- In8O11N (P1), close pair: LDA (remark: doubtful: the cells may differ in a second way, such as a distortion that only some of them made, so their differences needn't come from the stated change) energy change ΔE on forming the pair from isolated defects -0.146 eV
- In2Ga9GeAs12 (Cm), close pair: PBEsol energy change ΔE on forming the pair from isolated defects 0.071 eV
- Ag8Br2SI5 (Cm), two solute atoms near each other: PET-OMat-S (machine-learned potential) energy change ΔE on forming the pair from isolated defects 0.297 eV
- Ga7HgAs8 (P-4m2), distant pair: PBEsol (remark: doubtful: it includes the strain energy of another functional's geometry) energy change ΔE on forming the pair from isolated defects 0.206 eV
- Ga3Al9O16N2 (P1), distant pair: LDA (remark: doubtful: it includes the strain energy of another functional's geometry) energy change ΔE on forming the pair from isolated defects 0.033 eV
- Si9C8N (Cm), two solute atoms near each other: LDA (remark: doubtful) energy change ΔE on forming the pair from isolated defects 0.144 eV
- CdIn6As4Sb3 (P1), close pair: PBE energy change ΔE on forming the pair from isolated defects 0.104 eV
- Al8GeP7 (Cm), two solute atoms near each other: PET-MAD-S 1.6 (machine-learned potential) energy change ΔE on forming the pair from isolated defects -0.551 eV
- B11SiAs2 (Cm), middle dopant pair: LAK (remark: doubtful: it includes the strain energy of another functional's geometry) energy change ΔE on forming the pair from isolated defects 1.015 eV
- Al6InGeP6As2 (P1), middle dopant pair: optB88-vdW (remark: doubtful: it includes the strain energy of another functional's geometry) energy change ΔE on forming the pair from isolated defects -0.016 eV
- Ge3Si12P (P1), distant pair: LDA (remark: doubtful: it includes the strain energy of another functional's geometry) energy change ΔE on forming the pair from isolated defects -0.001 eV
- GaAl6SiAs8 (Pmm2), far pair: PBE+D3(BJ) (remark: doubtful: it includes the strain energy of another functional's geometry) energy change ΔE on forming the pair from isolated defects -0.275 eV
- Al13Ge2P12As3 (Cm), two solute atoms near each other: LDA (remark: doubtful: it includes the strain energy of another functional's geometry) energy change ΔE on forming the pair from isolated defects 0.004 eV
- Ga6Al12P3Si2As13 (P31m), middle dopant pair: PBE (remark: doubtful: it includes the strain energy of another functional's geometry) energy change ΔE on forming the pair from isolated defects -0.123 eV
- AlSn7Te8 (I4/mmm), distant pair: rSCAN (remark: doubtful: it includes the strain energy of another functional's geometry) energy change ΔE on forming the pair from isolated defects 0.546 eV
- Ga8As7S (P-4m2), far pair: PBE+D3 (remark: doubtful: it includes the strain energy of another functional's geometry) energy change ΔE on forming the pair from isolated defects 0.052 eV
- Al7SnSe6S2 (Cm), middle pair: rVV10 (remark: doubtful) energy change ΔE on forming the pair from isolated defects -0.118 eV
- As15Te (Cm), far pair: LAK (remark: doubtful: it includes the strain energy of another functional's geometry) energy change ΔE on forming the pair from isolated defects -0.320 eV
- Si6CN7 (Pm), far pair: PET-OMat-S (machine-learned potential) energy change ΔE on forming the pair from isolated defects 0.112 eV
- Sn2Pt2SbS7 (P3m1), distant pair: MACE-MPA-0+D3(BJ) (machine-learned potential) energy change ΔE on forming the pair from isolated defects 1.196 eV
- Hg6S5I (P1), two solute atoms near each other: optB88-vdW (remark: doubtful: it includes the strain energy of another functional's geometry) energy change ΔE on forming the pair from isolated defects 1.201 eV
- Ti6Si6C11As (Cm), close pair: PET-OMat-S (machine-learned potential) energy change ΔE on forming the pair from isolated defects -0.619 eV
- Pt4S2SbSe5 (Cm), two solute atoms near each other: PBE (remark: doubtful: it includes the strain energy of another functional's geometry) energy change ΔE on forming the pair from isolated defects -0.178 eV
- Pb7SbS8 (Cm), distant pair: PBEsol (remark: doubtful) energy change ΔE on forming the pair from isolated defects -0.015 eV
- BC15, atomically thin sheet, two solute atoms near each other: MACE-MPA-0 (machine-learned potential) energy change ΔE on forming the pair from isolated defects 0.828 eV
- Hf3Zr4ON6 (P1), far pair: r²SCAN (remark: doubtful) energy change ΔE on forming the pair from isolated defects 0.315 eV
- Nb8As5P2Se (P1), two solute atoms near each other: r²SCAN (remark: doubtful: it includes the strain energy of another functional's geometry) energy change ΔE on forming the pair from isolated defects 0.040 eV
- In2Ga2Al2Sb5As (P3m1), distant pair: PBEsol (remark: doubtful) energy change ΔE on forming the pair from isolated defects -0.178 eV
- Y4Sc2In2SN7 (I4mm), middle dopant pair: AM05 (remark: doubtful: it includes the strain energy of another functional's geometry) energy change ΔE on forming the pair from isolated defects 1.002 eV
- Si5PC2 (P1), middle pair: AM05 (remark: doubtful: it includes the strain energy of another functional's geometry) energy change ΔE on forming the pair from isolated defects -0.180 eV
- Li5CuNb2S8 (P-4m2), distant pair: PBEsol energy change ΔE on forming the pair from isolated defects 0.129 eV
- Li8BC7 (Fmm2), two solute atoms near each other: LDA (remark: doubtful: it includes the strain energy of another functional's geometry) energy change ΔE on forming the pair from isolated defects -0.646 eV